DFT results

When LiAgTaNbTe6 (Cm) is calculated with r2SCAN+SOC, the average DOS within approximately ±0.4 eV of the Fermi level is 0.209 states/eV per atom. We ran AM05 on MgCu2O3 (#59) and found that its average DOS within approximately ±0.4 eV of the Fermi level is 0.354 states/eV per atom. We ran PBEsol on the (11-20) surface of LiVO2 (R-3m) (6.9 Å film) and found that its average nearest-neighbour interatomic distance is 1.911 Å, its distance between the top and bottom atomic planes of the slab is 5.616 Å and its closest atom–atom distance is 1.859 Å. We ran PBEsol on a stage-1 LiC6(10-10) slab (3.7 Å thin film) and found that its γ_surf is 3.86 J/m2. When a wurtzite aluminium nitride(10-10) slab (8.1 Å thin film) is calculated with PBEsol, the calculated E_g is 2.50 eV. As measured, bulk AlN (2H, P63mc) has a band gap of 6.2 eV (direct). When the (110) surface of AgPb (Pm-3m) (7.8 Å film) is calculated with revPBE, the work function Φ is 4.04 eV. When a PbFCl-type BaFI(100) slab (11.5 Å thin film) is calculated with HSE06@PBE, the electron affinity is 1.25 eV. When a Ba2Mg(101) slab (#140) (8.4 Å thin film) is calculated with PBEsol, the γ_surf is 0.37 J/m2. When neutral V_C (site 1 of 4) in Si5C4Ge (#8) (30-site supercell, all Δμ = 0 relative to the elemental phases) is calculated with PET-OMat-S (machine-learned potential), the E_form is 3.08 eV. We ran PBEsol on the (0001) surface of TaGe2 (P6222) (6.7 Å film) and found that its work function Φ is 4.39 eV. We ran rVV10 on a two-dimensional (2D) nanosheet of InGaSe2 (#160) (1-layer) and found that its cleavage energy is 0.33 J/m2. We ran r2SCAN+rVV10 on Na2CaV4O12 (#125) (remark: doubtful: it includes the strain energy of another functional's geometry) and found that its ΔE_f is -2.68 eV atom⁻¹.